First-principles data

hexagonal Ru2Rh (P-6m2, hexagonal) by DFT (r2SCAN) => a 2.702 Å, lattice parameter c 12.87 Å, density ρ 12.45 g cm⁻³, mean nearest-neighbor separation 2.636 Å